| Crystal | Symmetry | Functional | Result |
|---|---|---|---|
| monoclinic Pt₈PdCu₂ | C2/m | r2SCAN | lattice constant a 13.98 Å; lattice constant b 3.881 Å; lattice constant c 6.139 Å; density 18.52 g/cm³; mean distance to the nearest neighbour 2.682 Å; β of the conventional cell 105.0 ° |
| monoclinic ordered In₀.₅GaAl₀.₅S₃ | C2/c | r²SCAN+SOC | energy of formation -0.90 eV/atom |